DFT (PBEsol) predicts that NbW2SiGe5 [Cm] has an E_form of -0.20 eV/atom.
PBE+U predicts that Pd2V4O9F2 [C2/m] has an E_form of -1.97 eV/atom.
DFT (PBE) predicts that Mg2DyCr3S8 [R-3m] has an E_form of -1.40 eV/atom.
PW91 predicts that In2AlPSb2 [P3m1] has an E_form of -0.17 eV/atom.
PET-OMAD-S (machine-learned potential) predicts that Re2SeTe3 [P21/m] (remark: doubtful: it includes the strain energy of another functional's geometry) has an E_form of -0.04 eV/atom.
DFT (PBEsol) predicts that Zr3SiO8 [R-3m] has an E_form of -3.06 eV/atom.
DFT (PBEsol) predicts that beta-Sn3N4 has an E_form of 0.19 eV/atom.
SevenNet-l3i5 (machine-learned potential) predicts that ordered In0.75Ga0.25N [P3m1] has an E_form of -0.04 eV/atom.
DFT (PBE) predicts that LiBaGaF6 [P-31m] has an E_form of -2.85 eV/atom.
optB88-vdW predicts that Na2Cd3Te4 [P-43m] has an E_form of -0.57 eV/atom.
DFT (PBE) predicts that YNi2B2Ge [I4/mmm] (remark: doubtful: it includes the strain energy of another functional's geometry) has an E_form of -0.14 eV/atom.
DFT (PBEsol) gives VRe4 [Fmmm] (remark: doubtful: it includes the strain energy of another functional's geometry) an E_form of 0.09 eV/atom.
r2SCAN meta-GGA predicts that TiTa [Pmm2] (remark: doubtful: it includes the strain energy of another functional's geometry) has an E_form of 0.11 eV/atom.
TPSS gives TiV2MoN4 [P3m1] (P3m1 atomic arrangement with 4% mixed pairs) (remark: doubtful: it includes the strain energy of another functional's geometry) an E_form of -1.06 eV/atom.
r2SCAN+D4 predicts that Ga2TeSe [P63mc] has an E_form of -0.52 eV/atom.
r2SCAN meta-GGA gives MnPtCuNi5 [Pmmm] (remark: doubtful: it includes the strain energy of another functional's geometry) an E_form of -0.10 eV/atom.
DFT (PBE) predicts that TaSTe [P-6m2] (remark: doubtful: it includes the strain energy of another functional's geometry) has an E_form of -0.59 eV/atom.
DFT (PBE) predicts that V3Mn3Sn2 [Pm] (remark: doubtful: it includes the strain energy of another functional's geometry) has an E_form of 0.04 eV/atom.
DFT (PBE) gives rock-salt VH [Fm-3m] an E_form of -0.16 eV/atom.
DFT-LDA gives GaAl5P6 [Pm] (remark: doubtful: it includes the strain energy of another functional's geometry) an E_form of -0.57 eV/atom.
DFT (PBEsol) gives MoCo2 [P63/mmc] an E_form of -0.02 eV/atom.
PET-OMat-S (machine-learned potential) gives CoAu4 [P-1] an E_form of 0.14 eV/atom.
PET-OMAD-S (machine-learned potential) predicts that chalcopyrite MgSiP2 has an E_form of -0.41 eV/atom.
optB88-vdW predicts that CaGa2H2 [P-3m1] (remark: doubtful: it includes the strain energy of another functional's geometry) has an E_form of -0.40 eV/atom.
PET-OMat-S (machine-learned potential) predicts that Ti4TaC5 [R-3m] has an E_form of -0.85 eV/atom.
DFT (PBEsol) gives V2CSi [R-3m] an E_form of -0.49 eV/atom.
LAK gives NbZr2TiSi8 [Amm2] (remark: doubtful: it includes the strain energy of another functional's geometry) an E_form of -0.44 eV/atom.
MACE-MPA-0 (machine-learned potential) predicts that RuCu3Al8 [C2] has an E_form of -0.27 eV/atom.
DFT (PBE) gives TaNbVSi6 [P2] an E_form of -0.49 eV/atom.
PET-OMAD-S (machine-learned potential) gives ordered PbHgSe0.5Te1.5 [Cm] an E_form of -0.23 eV/atom.
DFT (PBE) gives TiNb2N3 [C2/m] (C2/m order) an E_form of -1.23 eV/atom.
AM05 gives Sr2ZrSnO6 [P4/mbm] (remark: doubtful: it includes the strain energy of another functional's geometry) an E_form of -2.91 eV/atom.